Simulation summary

crystal	symmetry	method	result
C₁₇H₁₄BFN₂O₂	No. 4	r²SCAN+rVV10 shifted to the HSE06 gap	refractive index in the long-wavelength limit 1.91; ε_∞ 3.64; index of refraction n for 589 nm light 2.11; long-wavelength Δn 0.251; 589 nm birefringence 0.469; direct absorption onset at α = 1 μm⁻¹ 2.72 eV
LaFe₂Al₅	No. 71	r2SCAN	elastic constant C44 49.3 GPa; elastic constant C55 54.1 GPa; elastic constant C66 77.0 GPa